First-principles data

crystal & symmetry & system & method & result \\
\hline
ilmenite-type LN & - & applied [1-100]–[0001] shear of +5.4% & DFT (r2SCAN) & ΔE vs. the undeformed cell 2.168 meV/atom; shear stress 1.188 GPa \\
HfNb2Si2C5 & R3m & -3% equibiaxial strain in (0001) & PET-OMAD-S (machine-learned potential) & ΔE vs. the undeformed cell 25.18 meV/atom; mean in-plane normal stress in the tension-positive convention -10.73 GPa \\